First-principles data

Within HSE06, Si on N's site in wurtzite InN (P63mc) is found to have a distance of the Si atom from the lattice site, charge +4 of 2.54 Å, a r_min(Si–N), charge state q = +3 of 1.76 Å and a distance of the Si atom from the lattice site, charge +3 of 2.60 Å.